Simulation summary

* cubic Ni (Fm-3m), interstitial Br atom (Br_i), 1 bar Br2 atmosphere, ferromagnetic host, assuming solid solution only with no compound formed: PBEsol on rescaled RPBE geometries (remark: not checked against measurements; the small cell strains the interstitial, raising its energy) log₁₀ c_eq (dissolved Br atoms per host atom, T = 100 °C) -87.1, log₁₀ c_eq (dissolved Br atoms per host atom, T = 400 °C) -50.1, log₁₀ c_eq (dissolved Br atoms per host atom, T = 800 °C) -32.9
* O2 on (2×2)-reconstructed GaAs(100) terminated in As–S bonded pairs, coverage 0.78 per nm², reacted: split into 2 × O (on As and Ga), 1 O-O bond opened: HSE06-D3//r²SCAN+rVV10 (remark: not checked against measurements; other products may be lower) reaction energy for chemisorption from the gas, with reaction at the surface (negative = exothermic) -3.18 eV
* SrF2 (111), reaction Sr* + 2 F* + TMEDA(g) → Sr vacancy + SrF2(TMEDA)(g) (TMEDA = tetramethylethylenediamine) at a top Sr atom (originally bonded to 7 F), 1.29 nm² surface cell: ωB97M-V//r²SCAN+rVV10 (remark: not checked against measurements) overall reaction energy per atom removed 5.33 eV
* subsurface S interstitial in Al-terminated γ-TiAl(110), indices of the four-atom cell, 1.5 S atoms/nm², most stable site up to 2.15 Å deep: rev-vdW-DF2 (remark: metastable, as a structure with a displaced host atom lies lower) S height above the topmost atoms of the clean surface -2.43 Å, shortest d(S–Ti) 2.28 Å, shortest d(S–Al) 2.31 Å, net charge on sulfur (Bader partitioning) -1.95 e
* Ga-Zn-O in the amorphous phase (Ga:Zn at. ratio 1:5), Zn atom (bonded to 4 O; 3.91 Å from the defect) at an O vacancy holding one H (charge +1; as H on metal; the missing O was bonded to 4 Zn; nearest metals Zn at 1.6 Å, Zn at 2.0 Å, Zn at 2.1 Å, Zn at 2.9 Å and Zn at 3.5 Å): HSE06 on r²SCAN geometries (remark: such values missed their lab check; a learned potential made the glass; the sign means little, as η is near 1) C_Q(⁶⁷Zn) -21.1 MHz
* ordered Hf0.5Zr0.5O2 (Pc), complex of a N atom occupying an O lattice site and an Al atom occupying a Zr lattice site (N_O–Al_Zr), polar orthorhombic phase, Hf and Zr in alternate (001) planes, charge +3, at a 3-fold site of O, C1 symmetry, local vibrational mode: the 2nd highest of 2, an asymmetric O-N-O stretch: r²SCAN fraction of the mode's kinetic energy localized on the defect's N atom 0.59, fraction of the mode's kinetic energy on one O atom 1.36 Å from the defect N atom 0.21, fraction of the mode's kinetic energy on one O atom 1.34 Å from the defect N atom 0.14
* MeCpRh(CHD) + N2O thermal ALD process for Rh on Rh(111), doses: 10 Pa for 2 s then 100 Pa for 10 s, with 5 s purges, chd: 1,3-cyclohexadiene: a mean-field microkinetic model on optB88-vdW//rev-vdW-DF2 (worse than guessing on published processes) (remark: this model missed its lab check; the model has no sink for the precursor's carbon, so any that stays limits growth; self-limited growth) net growth per cycle of rhodium at a deposition temperature of 300 °C 2.7 atoms/nm², net growth per cycle of rhodium at a deposition temperature of 400 °C 2.6 atoms/nm²
* cubic ZrC (Fm-3m), Si diffusion via vacancies, on the C sublattice, in a pair with one C vacancy: RPBE on r²SCAN geometries (remark: not checked against measurements; activation energies built on it missed their lab check) E_m (3D) 2.47 eV, maximum saddle-point energy of the dopant-moving jumps, with the lowest dopant–vacancy pair as zero 2.47 eV
* Si, complex of Pt on a lattice site and Ge on a lattice site (Pt_Si–Ge_Si), net magnetization 0 μB (q = +2), 1 μB (q = +1): DD-r²SCAN + one-dimensional multiphonon theory with HSE06 coupling (remark: the pair isn't bound at some charges; the carrier changes its orbital on the way; such values missed their lab check badly, and real capture can be far faster) hole trapping cross-section at 300 K, direct multiphonon mechanism, trap charge +1 before capture 2.8e-16 cm²
* bare monoclinic HfO2(001), ordered monolayer of the phosphonic acid C7H9O3P (R-PO(OH)2 → RPO3H* + H*, R = benzyl, H* on a surface anion), 2.53 molecules per nm², 2 per cell: rev-vdW-DF2 (remark: this kind of calculation missed its lab check; such tilts were far too large; protons moved, so the layer isn't quite the equation's product; includes a rearrangement of the surface) average inclination of the tails to the substrate normal 67.5 deg
* a bilayer of PtSSe (S-Pt-Se from the bottom) on PtS2 sliding from AbC AcB to AbC BaC stacking, sites lettered from the bottom, anions in capitals, strained to a common lattice: optB86b-vdW (remark: not checked against measurements; sensitive to the choice of valence shells) interlayer binding energy in AbC AcB stacking 24.24 meV/Å², sliding energy barrier per unit cell out of AbC AcB stacking 27.85 meV per unit cell, sliding barrier per area out of AbC AcB stacking 2.506 meV/Å², sliding energy barrier per unit cell out of AbC BaC stacking 25.56 meV per unit cell, maximum restoring shear stress for interlayer sliding away from AbC AcB stacking 609 MPa
* GaN, complex of the Ga self-interstitial and a Ca atom occupying a Ga lattice site (Ga_i–Ca_Ga), lowest-energy configuration for each charge state: HSE (remark: not checked against measurements) (2+/0) level relative to the valence band maximum 3.07 eV, shift per unit pressure of the (+2/0) defect level measured from the valence band edge, E_T − E_V 27 meV/GPa, pressure derivative of the (+2/0) level depth below the conduction-band minimum 12 meV/GPa